Compound	Space group	Theory	Result
Co5Ni	Cm	r²SCAN	ρλ product along the least favorable axis 8.59 ×10⁻¹⁶ Ω m²; transport spin polarisation 64 %
MgAl2	P6_3/mmc	r²SCAN	ε″ (interband, 3 eV) 8.0; ε″ (interband, 5 eV) 1.7
Ca2Ni4CuGe3	P-4m2	r²SCAN	Drude plasma energy ħΩ_p 4.68 eV; vF,rms 4.76 ×10⁵ m/s; ρ0 × λ 11.0 ×10⁻¹⁶ Ω m²; ωp,min 3.76 eV; maximum plasma frequency 5.07 eV; product of bulk resistivity and mean free path (ρ0λ) along the optimal axis 9.10 ×10⁻¹⁶ Ω m²
Ge7Si9	P1	r²SCAN	me* at 4° from b 0.30 m_e; electron effective mass at 10° from the a axis 0.34 m_e; electron effective mass at 11° from c* 0.35 m_e
Sc3As	Pnma	r²SCAN	reflectance at a wavelength of 450 nm 35 %; reflectance at a wavelength of 550 nm 43 %; reflectance at a wavelength of 633 nm 49 %; reflectance at a wavelength of 650 nm 48 %
BaSc2Bi2O	P4/mmm	r2SCAN+rVV10	modulus of rigidity 36.7 GPa; Young's modulus E 91.2 GPa; Poisson ratio 0.24; density ρ 7.09 g cm⁻³; bulk modulus B 55.6 GPa; Ranganathan–Ostoja-Starzewski anisotropy index 0.61
Sr2Ni2As2N	C2/m	r²SCAN	electronic DOS at the Fermi energy 0.56 per eV per atom
Mo2Ni3Pt4	C2/m	r²SCAN	ρλ product along the least favorable axis 24.3 ×10⁻¹⁶ Ω m²